HfO₂:Sb (Pca2₁, 18.8% cation-site substitution, 4.69% of O sites vacant for charge balance), stress-free, Hf₂₆Sb₆O₆₁ SQS supercell, one configuration; PBEsol; mean strain-clamped static permittivity, electronic plus ionic: 25.6; static dielectric tensor component ε11 at fixed strain, with 1 along the long axis a: 23.0; ε22^S (static): 26.7; static dielectric constant along the polar c axis at fixed strain: 27.2